According to r2SCAN, decohesion at a (111) layer of tin atoms substituting for iridium in Ir (iridium) (Fm-3m) (3.91 Sn per nm² or 1 per 4 primitive cells of the plane, neutral cell, cut between atomic planes 2.22 Å apart) (remark: not checked against measurements) has a change in rigid work of separation per Sn atom relative to the pure crystal of -1.23 eV, a critical cleavage stress σc for rigid separation of 35.7 GPa and a peak traction change Δσ_max/σ_max,0 relative to the pure crystal of -16.0 %.